First-principles data

Crystal  Case  Functional  Shortest distance from the molecule's H to the surface's H [Å]  Net Bader charge of the adsorbed molecule [e]
clean W(110)  H2O adsorbed on a full inhibitor layer of N,N-dimethylaniline (bound by PhNMe2 → C8H10N* + ½ H2; 2.0 per nm²), 1.48 nm² cell  r2SCAN+rVV10  2.11  -0.01